Calculated properties

| Formula | System | Functional | Remark | C_Q(⁶⁷Zn) [MHz] |
|---|---|---|---|---|
| InGaZnO4 (amorphous, quench rate = 3 K/ps) | Zn atom (bonded to 4 O at 1.97 to 1.99 Å), sample 2, generated by quenching, no defect introduced | r2SCAN with semicore states | such values missed their lab check; a learned potential made the glass | -6.8 |